Task: estimate the r2SCAN+rVV10 result for tetragonal Br₃EuRb (space group I4/mcm, #140).
Answer: electron effective mass m* 0.37 mₑ

Q: What does r2SCAN+rVV10 give for monoclinic LaPuRb₂Se₄ (space group P2/m, #10)?
A: The DOS effective mass md* of the conduction band is 7.2 mₑ, the 300 K effective density of conduction-band states NC is 4.9e+20 cm⁻³, the E(next same-spin CB) − E(lowest CB) is 0.00 eV, the separation between the spin-up and spin-down conduction band minima is 0.81 eV, the mh is 13 mₑ and the density-of-states mass md* for holes is 4.6 mₑ.

Q: What does r2SCAN+rVV10 give for triclinic C₈H₂₀N₆O₄S₂ (space group P1̄, #2)?
A: The electron effective mass m* is 5.80 mₑ.

Task: estimate the r2SCAN+rVV10 result for rhombohedral Pd₃Te₈ (space group R3̄, #148).
Answer: ε2 at 0.5 eV excluding the intraband (Drude) term 107, ε2 at 0.75 eV excluding the intraband (Drude) term 68, ε2 at 1 eV excluding the intraband (Drude) term 35, ε2 at 1.25 eV excluding the intraband (Drude) term 24, ε2 at 1.5 eV excluding the intraband (Drude) term 21 and ε2 at 2 eV excluding the intraband (Drude) term 19

Q: What does DFT-r2SCAN give for RbBrF2 (space group P63/mmc)?
A: The mean Bader effective charge QB of Rb is 0.93 e, the mean Bader effective charge QB of Br is 0.40 e and the mean Bader effective charge QB of F is -0.66 e.

Q: What does r2SCAN shifted to the HSE06 gap give for rhombohedral KO₈S₂Tc (space group R3̄, #148)?
A: The refractive index perpendicular to the c axis at 589 nm is 1.77 and the n (E ∥ c, λ = 589 nm) is 1.73.

Task: estimate the DFT-r2SCAN result for tetragonal Al₄Co₅Cr (space group P4/mmm, #123).
Answer: μ0M 0.38 T and spin polarization at the Fermi level 68 %

Q: What does DFT-HSE06 give for trigonal Cs₃O₁₄V₅ (space group P31m, #157)?
A: The calculated minimum direct energy gap is 3.55 eV and the calculated band gap with SOC is 3.44 eV.

Q: What does r2SCAN+rVV10 shifted to the HSE06 gap give for monoclinic KLaS₄Ti (space group P2₁/m, #11)?
A: The static index of refraction (electronic only) is 2.30, the ε_inf is 5.28, the index of refraction n for 589 nm light is 2.45, the optical anisotropy Δn in the long-wavelength limit is 0.138, the birefringence at 589 nm is 0.176 and the reciprocal dispersive power is 11.

Task: estimate the DFT-r2SCAN result for hexagonal Co₃GeU₂ (space group P6₃/mmc, #194).
Answer: U 6d projected DOS at the Fermi level (states/eV per U atom) 0.28, U 5f projected DOS at the Fermi level (states/eV per U atom) 1.72, Co 3d projected DOS at the Fermi level (states/eV per Co atom) 0.49, Ge 4s projected DOS at the Fermi level (states/eV per Ge atom) 0.014 and Ge 4p projected DOS at the Fermi level (states/eV per Ge atom) 0.20

Q: What does r2SCAN+U+rVV10 give for Cs3TlV2Cl9 (space group C2/m)?
A: The calculated minimum direct energy gap is 0.21 eV and the calculated band gap with SOC is 0.21 eV.

Q: What does DFT-r2SCAN give for orthorhombic B₆Ca₂Ni₃ (space group Cmmm, #65)?
A: The Fermi-level density of states is 0.26 per eV per atom.